Computed values

crystal & space group & system & method & remark & result & measured \\
\hline
CuCoGaO4 & Imma & Ni substituting for Co, 1 in 4 & DFT-LDA & not the ground state & density of states within about 0.4 eV of the Fermi energy 0.739 states/eV per atom; spin polarization near E_F -17.35 %; total spin magnetic moment of the cell 10.69 μ_B; maximum site-projected spin moment 2.572 μ_B & - \\
Mn2GeO4 & Pbam & (010) surface, 9.3 Å film & r2SCAN+rVV10 & not the ground state & E_surf 1.38 J m-2 & - \\
intermetallic BaCaZn & #12 & (010) face, 4.4 Å slab & DFT-LDA & - & density of states within about 0.2 eV of the Fermi energy 0.917 states/eV per atom & - \\
Zn4Se3Te & Pmm2 & Bi substituting for Te, 1 in 4 & PET-OMat-S+D3(BJ) (machine-learned potential) & - & ΔE_sub 1.52 eV & - \\
LiNiSO4F & #2 & neutral S(Ni) (site 1 of 2), periodic cell with 32 atoms & r²SCAN & - & total spin magnetic moment of the cell 0.000 μ_B; maximum site-projected spin moment 1.729 μ_B & - \\
cotunnite HfO2 & #62 & - & SevenNet-0 (machine-learned potential) & - & E_form -3.46 eV per atom & HfO2 (monoclinic, P21/c): formation enthalpy -1113 kJ/mol (298 K) \\
wurtzstannite Cu2ZnSiSe4 & - & Te(Se) (site 3 of 3), 1/16 substitution & r2SCAN+D3(BJ) & - & calculated widest gap in the density of states around E_F 1.010 eV; calculated highest occupied to lowest unoccupied eigenvalue gap 1.010 eV & undoped Cu2ZnSiSe4 (wurtz-stannite, Pmn21): band gap 2.2 eV (indirect, E parallel to c, extrapolated to 0 K) \\
erbium copper germanide (ErCuGe) & #186 & (11-20) face, 4.2 Å slab & GGA-PBEsol & doubtful & density of states within about 0.2 eV of the Fermi energy 2.576 states/eV per atom & - \\